thermal ALD of W on W(110) from W(C6H6)2, then O3, then H2, doses: 10 Pa for 2 s then 100 Pa for 10 s then 100 Pa for 10 s, with 5 s purges by a mean-field microkinetic model on r2SCAN+rVV10//rev-vdW-DF2 (worse than guessing on published processes) (remark: this model missed its lab check; the model has no sink for the precursor's carbon, so any that stays limits growth; saturation is unsure, as dense layers rebuild the surface; self-limited growth, with solid WO2 favoured) -> net W growth per cycle at 400 °C 2.2 atoms/nm²